Calculated properties

1. bulk BAs (F-43m) in which Se substitutes for 6.25% of the As (N_Se = 2.3×10²¹ cm⁻³), periodically repeated neutral dopants, lattice constants fixed at the undoped r2SCAN values, no SOC: r²SCAN (remark: the same calculation in HSE06 missed its lab check) calculated band gap change of the undoped host at the same electron concentration in a jellium background -0.019 eV, Drude effective mass of the pure host with as many conduction electrons on a homogeneous positive background 0.404 mₑ, unscreened plasma energy Ep of the undoped host with an equal conduction-electron density on a uniform positive background 2.79 eV
2. thermal ALD cycle IrF₆ / purge / Si₂H₆ / purge for Ir on Ir(100), doses: 10 Pa for 2 s then 100 Pa for 10 s, with 5 s purges: a mean-field microkinetic model on RPBE//rev-vdW-DF2 (worse than guessing on published processes) (remark: this model missed its lab check; some by-products' volatility is assumed) lower limit of the ALD temperature window (scanned from 50 to 400 °C) 250 °C